crystal & symmetry & system & theory & bond length Si-O (at the defect, 64-site cell, one k-point) [Å] \\
\hline
zinc-blende GaP & F-43m & complex formed by silicon substituting for gallium and oxygen substituting for phosphorus (Si$_{Ga}$–O$_{P}$), q = 0, point group Cs & HSE06 at r2SCAN's lattice & 1.617 \\